First-principles data

1. Hf5ZnB8 in No. 51: DFT (r2SCAN) G 195 GPa, Young's modulus E 450 GPa
2. TiNi<sub>5</sub>Al<sub>2</sub> in Cmmm: DFT (r2SCAN) G 62 GPa, Young's modulus E 168 GPa
3. LaRuGeF in P4/nmm: DFT (r2SCAN) G 52 GPa, Young's modulus E 134 GPa
4. trichromium silicide (Cr<sub>3</sub>Si) in Pm-3n: DFT (r2SCAN) G 160 GPa, Young's modulus E 353 GPa; vs measured: shear modulus 137 GPa, Young's modulus 350 GPa